{"compound": "VSnS₃Se", "space_group": "Pm", "method": "HSE06+D3(BJ)", "atomic volume [Å^3/atom]": 20}
{"compound": "Cd₃Zn₂S₅", "space_group": "R3m", "method": "PBEsol", "remark": "without LO-TO splitting", "highest optical phonon frequency at Γ [1/cm]": 332}
{"compound": "Bi₃AlO", "space_group": "Pm-3m", "method": "vdW-DF3-opt1", "atomic volume [Å^3/atom]": 24}
{"compound": "Mn2PtNi9", "space_group": "P-3m1", "method": "r²SCAN", "cell parameter a [Å]": 5.061, "cell length c [Å]": 6.206, "density [g cm⁻³]": 10.05, "mean distance to the closest neighbouring atom [Å]": 2.513}
{"compound": "Cd2Zn3S2Te3", "space_group": "R3m", "system": "at 0.5 GPa", "method": "HSE06", "ΔV/V0 [%]": -0.959}
{"compound": "Ga₇N₂P₄As", "space_group": "R3m", "method": "MACE-MPA-0 (machine-learned potential)", "remark": "without LO-TO splitting", "highest optical phonon frequency at Γ [1/cm]": 524}
{"compound": "sodium hydrogen selenide", "space_group": "Amm2", "method": "r2SCAN+rVV10", "average electron effective mass [m_0]": 0.28}
{"compound": "PtAg₃", "space_group": "Pm-3m", "system": "+3% [111] uniaxial strain", "method": "LDA", "DOS near EF (about ±0.2 eV) [states/eV per atom]": 0.309}
{"compound": "Ca₄As₂HBr", "space_group": "R-3m", "method": "MGGAC", "average electron effective mass [m_0]": 0.63}
{"compound": "Ba₂MgF₆", "space_group": "I4/mmm", "system": "under biaxial strain of +0.75% in the (001) plane", "method": "r²SCAN", "remark": "without LO-TO splitting", "highest optical phonon frequency at Γ [1/cm]": 562}
{"compound": "CsSnSb", "space_group": "R3m", "method": "mBEEF", "atomic volume [Å^3/atom]": 43}
{"compound": "CrTiAs₂", "space_group": "P-3m1", "system": "at the lattice parameters of CrHfAs₂", "method": "PBEsol+DMFT", "largest persistent d-electron local moment in the paramagnet [Bohr magnetons]": 3.415, "highest instantaneous on-site magnetic moment of the d electrons [Bohr magnetons]": 3.646}